First-principles data

Compound	Symmetry	Method	Remark	net spin moment [Bohr magnetons per atom]
monoclinic AuInHfF6	P21	r²SCAN	-	0.0
NiPd2	Immm	GGA-PBEsol	-	0.5
TiB4O8	Pnma	HSE	-	0.0
TaMoMn4	P63mc	r²SCAN	-	0.0
orthorhombic HgCd2Te3	Imm2	r²SCAN	-	0.0
rhombohedral MnPtGa4	R-3m	r²SCAN	-	0.0
LaSmSiO5	P-1	r²SCAN	4f moments left out	0.0
monoclinic Ni2N3O3F7	Cm	r²SCAN+rVV10	-	0.0
tetragonal CaFeZnAs2	P4/nmm	r²SCAN	-	0.0
rhombohedral cobalt ditelluride (CoTe2)	R-3m	r²SCAN+rVV10	-	0.0
rhombohedral ordered Hf0.5Ti0.5N	R-3m	r²SCAN	-	0.0
HfNb2S	P4/nmm	r²SCAN	-	0.0
monoclinic NbSiO4	C2	r²SCAN+rVV10	-	0.0
tetragonal V2MoO6	P42/mnm	r²SCANh	-	0.0
monoclinic La2I2Br	C2/m	r²SCAN+D4	-	0.0
ZrAsF	P4/nmm	r²SCAN+rVV10	-	0.0
orthorhombic InNbO3	Pca21	r²SCAN	-	0.0
Cs2BaBr4	I-42d	r²SCAN	-	0.0
orthorhombic SbI2Cl	Pnma	r²SCAN+rVV10	-	0.0
tetragonal AgZn2F6	P42/mnm	r²SCAN	-	0.0
hexagonal yttrium scandate (YScO3)	P63cm	r²SCAN	-	0.0
triclinic Au7Sn2C	P-1	r²SCAN	-	0.0
rhombohedral Ga3WN5	R3m	r²SCAN	-	0.0
tetragonal palladium(II) disulfate (PdS2O7)	P-4n2	vdW-DF-cx	-	0.0
hexagonal SrAs2O6	P63/mcm	r²SCAN+rVV10	-	0.0
monoclinic Zn3CoTaN4	Pm	r²SCAN	the magnetic order is undecided	0.2
orthorhombic Zn3ZrO5	Cmcm	r²SCAN	-	0.0
orthorhombic Mo5P3	Pnma	r²SCAN+rVV10	-	0.0
orthorhombic Cu2ZrRuO6	Ibca	r²SCAN	-	0.0
CaRu2O5	P21/c	r²SCAN	-	0.2
trigonal Mg5CrAs4	P-3m1	r²SCAN+rVV10	-	0.1
tetragonal ordered CuI0.75Br0.25	I-42m	r²SCAN	-	0.0